Simulation summary

r²SCAN+rVV10 predicts that Ba$_4$In$_2$Te$_2$S$_5$ (space group P4/mbm, no. 127) has a compression modulus of 39 GPa. r2SCAN predicts that Zr$_6$MoPd (space group I4/mmm, no. 139) has a compression modulus of 112 GPa.